According to PBE+D3(BJ), Ga₃InS₄ (space group P3m1, No. 156) (+3% uniaxial strain along [1-100], other dimensions held) has a mean NN distance of 2.412 Å, a shortest Ga–neighbor distance in the first coordination shell of 2.382 Å and a distance from gallium to the furthest atom in its first coordination sphere of 2.623 Å. According to HSE06@PBE, ReO3-type tungsten trioxide (-2% biaxial strain in the (110) plane) has a computed minimum vertical band gap of 3.031 eV. As measured, unstrained WO3 (P21/c) has a smallest direct gap of 3.5 eV (direct optical gap, photoelectrochemical). At the PBEsol level, HgK₂O₂ (space group I4/mmm, No. 139) (+0.5% uniaxial strain along [110]) shows a lowest q = 0 optical phonon frequency ν_opt (minus sign if imaginary) of 80.08 cm^-1, an average electronic part of the relative permittivity of 3.157 and a direction-averaged n(0) of 1.777. According to MACE-MPA-0 (machine-learned potential), Y₂Sc₃N₅ (space group I4/mmm, No. 139) has a Hill shear modulus of 142.4 GPa, a Young's modulus (Voigt–Reuss–Hill average) of 338.5 GPa, a single-crystal elastic constant C11 of 380.2 GPa, a single-crystal elastic constant C12 of 75.84 GPa, a single-crystal elastic constant C13 of 92.70 GPa and a single-crystal elastic constant C33 of 349.4 GPa. According to PW91, In₂Sc₂YN₅ (space group R3̄m, No. 166) has an average electron effective mass of 0.57 m₀. At the LDA level, SnGe (space group P6̄m2, No. 187) shows a DOS within ~0.2 eV of E_F of 0.057 states/eV per atom. At the MACE-MPA-0+D3(BJ) (machine-learned potential) level, TiZr₂SiO₈ (space group I4̄, No. 82) shows an E_f of -3.34 eV per atom. According to r2SCAN, 8H-zinc sulfide (+1.5% uniaxial strain along [0001]) has an E_strained − E_unstrained of 1.720 meV atom⁻¹ and a stress along the uniaxial loading direction (positive for tension) of 1.874 GPa. According to PBEsol, HfZrO₄ (HZO) (space group Cmmm, No. 65) (-3% biaxial strain in the (001) plane) has a distance from oxygen to the furthest atom in its first coordination sphere of 2.088 Å and a lattice strain Δd/d_0 of the (001) planes of 2.156 %. At the PBEsol level, TiHfN₂ (space group P4/mmm, No. 123) shows a lowest q = 0 optical phonon frequency ν_opt (minus sign if imaginary) of 207.6 cm^-1. At the LDA (VWN) level, ReWS₂Se₂ (space group P6̄m2, No. 187) shows a DOS within ~0.2 eV of E_F of 0.373 states/eV per atom. At the WC level, AlGaAsSb (space group C2/m, No. 12) shows a DOS within ~0.2 eV of E_F of 0.344 states/eV per atom and an average v_F of 10.84 10⁵ m/s.